{"compound": "supported Ru_5 cluster on bare m-ZrO2(-111)", "system": "minimum-energy configuration found, non-reacted with the surface", "method": "r2SCAN+rVV10", "remark": "this method missed its lab check; rests on an intact structure that is metastable against reacting with the surface", "binding energy per atom against isolated adatoms (positive if bound) [eV]": 1.60, "energy to detach one atom as an isolated adatom [eV]": 2.60}